DFT results

Compound  Case  Method  Remark  Result
Be/Si co-doped rocksalt GaN with 4.17% Be and 4.17% Si on the cation sites  stress-free, one quasi-random Ga44Be2Si2N48 cell  DFT (PBEsol)  the same calculation in r2SCAN+rVV10 missed its lab check  energy relative to the wurtzite phase 857.0 meV per formula unit
TS3 structure on the aqueous-phase pathway for Ge–Si scission of Ge(SiH₃)(OH)F-SiH₃ (a molecular model of SiGe) by the HF₂⁻ anion  3 further explicit waters, etchant at 1 mol/L, associative path; at this point: 2 H transfers  B3LYP-D4/C-PCM  -  Ge–Si distance to the leaving group 4.182 Å; magnitude of the unstable-mode frequency 1019 cm⁻¹